Computed values

DFT (PBE) run on BaNdCo2O6 (P4/mmm) finished: theoretical density = 7.13 g/cm³, energy above the lowest-energy combination of other phases = 104 meV per atom, electronic density of states at the Fermi level N(EF) = 0.85 per eV per atom
r2SCAN+rVV10 run on Sr₂MnRuO₆ (I4/m, No. 87) finished: theoretical density = 6.05 g/cm³, energy above the lowest-energy combination of other phases = 11 meV per atom, cohesive energy = 5.51 eV atom⁻¹, electronic density of states at the Fermi level N(EF) = 0.09 per eV per atom
DFT (PBE) run on Tl₄SiS₄ (Cc, No. 9) finished: theoretical density = 5.93 g/cm³, energy above the lowest-energy combination of other phases = -23 meV per atom, cohesive energy = 3.30 eV atom⁻¹; vs measured: Tl4SiS4 (monoclinic): density = 6.59 g/cm³ (calculated from lattice parameters, X-ray)
r2SCAN+rVV10 run on Fe3GeTe2 (P63/mmc) finished: formation enthalpy = -0.08 eV atom⁻¹
DFT (PBE) run on MgTaRu2 (Fm-3m) finished: net magnetic moment μ = 0.00 μB/atom
r2SCAN+rVV10 run on Tl₂HgSiS₄ (I4̄2m, No. 121) finished: mean atomic volume = 24.2 A^3/atom
r2SCAN+rVV10 with independent particles and HSE06's gap, at 589 nm run on tungsten oxytetrabromide (I4, No. 79), gap: HSE06, wavelength: 589, thickness: 500 finished: refractive index at a wavelength of 589 nm = 3.56, birefringence at a wavelength of 589 nm = 1.301
DFT (r2SCAN) run on TiCoAuAl (F4̄3m, No. 216) finished: formation enthalpy = -0.43 eV atom⁻¹